Ti(HN(CH3)2)CpN adsorbed on N/Ti-terminated TiN(100)
functional: rev-vdW-DF2
shortest Ti–N bond length between adsorbate and surface: 2.07 angstrom
minimum Ti(ads)-Ti(surf) bond distance: 2.79 angstrom
shortest N–Ti bond length between adsorbate and surface: 1.87 angstrom
maximum Ti–N bond distance in the adsorbate: 2.33 angstrom
maximum C–N bond distance in the adsorbate: 1.49 angstrom
maximum Ti–C bond distance in the adsorbate: 2.53 angstrom